| Crystal | Symmetry | Case | Method | Remark | Result | experiment |
|---|---|---|---|---|---|---|
| ScInAlN3 | P3m1 | -2.25% [1-100] uniaxial strain, lateral dimensions fixed | HSE06+BSE | - | refractive index at 589 nm including excitonic effects 2.817 | - |
| 2H-YCuO2 | P63/mmc | +0.5% biaxial strain in the (0001) plane | r2SCAN+rVV10 | - | strain-induced change in total energy 0.473 meV per atom; mean biaxial stress (tension positive) 0.994 GPa | - |
| ordered Hf1.5Zr0.5GaC | P3m1 | - | DFT (PBEsol) | without LO-TO splitting | highest optical phonon frequency at Γ 605 cm^-1 | - |
| GaAlBAs3 | P3m1 | (0001)-plane biaxial strain: +1.5% | hybrid DFT (HSE06) | - | calculated E_gap 0.90 eV | - |
| Ta2Ge | I4/mcm | - | DFT (r2SCAN) | - | room-temperature resistivity 56.4 μΩ-cm | Ta2Ge (phase not stated): resistivity = 330 μΩ cm (298 K) |
| CuPt-ordered Ga0.5Al0.5As | R3m | P = 0.5 GPa | DFT (r2SCAN) | - | unit-cell parameter a 4.003 Å; c lattice constant 19.61 Å; D_calc 4.514 g cm⁻³; average nearest-neighbor distance 2.450 Å; smallest first-neighbour distance of gallium 2.452 Å; longest Ga–X distance (X = first-shell neighbor) 2.454 Å | - |
| Zr3HfTi2Ge2Si | Amm2 | - | DFT (r2SCAN) | - | ΔHf -0.83 eV/atom | - |
| Be3Zn2SeTe4 | R3m | -0.75% [11-20] uniaxial strain | r2SCANh | - | calculated smallest valence-to-conduction band gap at the same k-point 2.244 eV | - |